CaCu5-type GdFe5 (space group P6/mmm, hexagonal)
functional: r2SCAN
absorption of a small sphere in water (400 to 700 nm): 15 μm²/μm³
absorption of a small sphere in water (700 to 1350 nm): 5.3 μm²/μm³

PdAu4Zn (space group C2/m, monoclinic)
functional: r2SCAN
absorption of a small sphere in water (400 to 700 nm): 25 μm²/μm³
absorption of a small sphere in water (700 to 1350 nm): 4.0 μm²/μm³

Hf2Ir5Ge (space group Pbam, orthorhombic)
functional: r2SCAN
absorption of a small sphere in water (400 to 700 nm): 7.6 μm²/μm³
absorption of a small sphere in water (700 to 1350 nm): 3.0 μm²/μm³

ScO (space group R-3m, rhombohedral)
functional: r2SCAN
absorption of a small sphere in water (400 to 700 nm): 39 μm²/μm³
absorption of a small sphere in water (700 to 1350 nm): 7.4 μm²/μm³

Ag4Au5Sn (space group P4/mmm, tetragonal)
functional: r2SCAN
absorption of a small sphere in water (400 to 700 nm): 22 μm²/μm³
absorption of a small sphere in water (700 to 1350 nm): 2.2 μm²/μm³

La3Ta2As2N4 (space group I4/mmm)
functional: r2SCAN
absorption of a small sphere in water (400 to 700 nm): 9.6 μm²/μm³
absorption of a small sphere in water (700 to 1350 nm): 1.7 μm²/μm³

PtAuZn6 (space group C2/m, monoclinic)
functional: r2SCAN
absorption of a small sphere in water (400 to 700 nm): 15 μm²/μm³
absorption of a small sphere in water (700 to 1350 nm): 2.8 μm²/μm³

CaMg8Cu4 (space group I4/mmm, tetragonal)
functional: r2SCAN
absorption of a small sphere in water (400 to 700 nm): 20 μm²/μm³
absorption of a small sphere in water (700 to 1350 nm): 2.0 μm²/μm³

TmMo6Se8 (space group R-3)
functional: r2SCAN
absorption of a small sphere in water (400 to 700 nm): 7.0 μm²/μm³
absorption of a small sphere in water (700 to 1350 nm): 1.3 μm²/μm³

SrLa6Te8 (space group Fm-3m, cubic)
functional: r2SCAN+rVV10
absorption of a small sphere in water (400 to 700 nm): 7.1 μm²/μm³
absorption of a small sphere in water (700 to 1350 nm): 18 μm²/μm³

Ti2TaCo3 (space group P4/mmm, tetragonal)
functional: r2SCAN
absorption of a small sphere in water (400 to 700 nm): 8.4 μm²/μm³
absorption of a small sphere in water (700 to 1350 nm): 5.8 μm²/μm³

Ba4CaSb3O12 (space group Im-3m)
functional: r2SCAN
absorption of a small sphere in water (400 to 700 nm): 0.41 μm²/μm³
absorption of a small sphere in water (700 to 1350 nm): 1.7 μm²/μm³